{"formula": "hexagonal Lu2(CN2)3", "sg": "P6/mmm", "xc": "DFT (r2SCAN)", "heat of formation [eV per atom]": -0.89}
{"formula": "monoclinic platinum tin germanide PtSnGe", "sg": "P2_1/c", "xc": "DFT (r2SCAN)", "heat of formation [eV per atom]": -0.39}
{"formula": "A15 Nb3Bi", "xc": "DFT (r2SCAN)", "heat of formation [eV per atom]": -0.05}
{"formula": "monoclinic NaMo2(PO4)3", "sg": "C2", "xc": "r2SCAN+U", "heat of formation [eV per atom]": -2.38}
{"formula": "rhombohedral lithium scandium telluride LiScTe2", "sg": "R-3m", "xc": "DFT (r2SCAN)", "heat of formation [eV per atom]": -1.38}
{"formula": "monoclinic calcium tantalum oxide Ca4Ta2O9", "sg": "P2_1/c", "xc": "DFT (r2SCAN)", "heat of formation [eV per atom]": -3.34}
{"formula": "Mg13InTe7Se7", "sg": "R3", "xc": "HSEsol", "heat of formation [eV per atom]": -1.12}
{"formula": "monoclinic barium calcium arsenide Ba2CaAs2", "sg": "P2_1/c", "xc": "r2SCAN+rVV10", "heat of formation [eV per atom]": -1.38}
{"formula": "Na2BiSbSe4", "sg": "Imma", "xc": "r2SCAN+rVV10", "heat of formation [eV per atom]": -0.79}
{"formula": "orthorhombic radium beryllium arsenide RaBe2As2", "sg": "Pnma", "xc": "DFT (r2SCAN)", "heat of formation [eV per atom]": -0.61}
{"formula": "tetragonal Ba3PtAu2Al9 intermetallic", "sg": "P4/nmm", "xc": "DFT (r2SCAN)", "heat of formation [eV per atom]": -0.55}
{"formula": "cubic Pd5In8 intermetallic", "sg": "Pm-3m", "xc": "DFT (r2SCAN)", "heat of formation [eV per atom]": -0.50}